Calculated properties

Compound	Space group	Theory	Energy of formation [eV/atom]	experimental value
TiZrSe$_{4}$	P2/m	vdW-DF3-opt2	-1.24	-
AgPN$_{2}$	I$\bar{4}$2d	HSE	-0.10	-
Cs2Cu2TeS	Pmmn	r²SCAN	-0.75	-
Zn$_{15}$PdGe$_{8}$Si$_{8}$As$_{32}$	P$\bar{4}$	r2SCANh	-0.25	-
GaRbH$_{3}$	P$\bar{1}$	r²SCAN	-0.27	-
SnGa$_{3}$Ag$_{4}$Sc$_{8}$	P4/mmm	r²SCAN	-0.48	-
L21 SnFeRu$_{2}$	-	r²SCAN	-0.10	-
BaZr4N6	P2/c	r²SCAN	-1.75	-
Rb$_{2}$ClF·2H$_{2}$O	Pmm2	r2SCAN+rVV10	-1.65	-
GaMg$_{2}$SbO$_{6}$	R3	r2SCAN+rVV10	-2.38	-
Zn$_{3}$N$_{2}$	R$\bar{3}$m	r²SCAN	0.01	Zn3N2 (cubic D5_3 type, Ia-3): formation enthalpy -22.2 kJ/mol (298 K)
Cs2GaBTe5	P-1	r2SCAN+rVV10	-0.59	-
Ga$_{4}$CaO$_{7}$	C2/c	HSE	-2.19	-
TaMg$_{2}$Na$_{3}$O$_{6}$	C2/m	r²SCAN	-2.67	-
B$_{2}$O$_{3}$	Pbcn	r²SCAN	-2.52	B2O3 (phase not stated): formation enthalpy -1263.6 kJ/mol (298 K)
SrZnAs2	P21/m	r2SCAN+rVV10	-0.85	-
Hf$_{2}$SrNa$_{2}$N$_{4}$	R$\bar{3}$m	r²SCAN	-1.22	-
SnMo$_{3}$	P4/nmm	r²SCAN	0.14	-
CdO	Fm$\bar{3}$m	r²SCAN	-1.26	formation enthalpy -258.2 kJ/mol, or -1.338 eV/atom (monteponite)
ReLuLaBaSiO$_{3}$	P4/nmm	r²SCAN	-2.44	-
SrCu2O2	I41/amd	r2SCAN+rVV10	-1.55	-
CaAg3Nb11O30	R3	r²SCAN	-2.65	-
TiGa$_{3}$ZnN$_{5}$	P1	r2SCANh	-0.80	-
Sn$_{2}$Co$_{3}$Zr$_{2}$	Pn$\bar{3}$m	r²SCAN	-0.35	-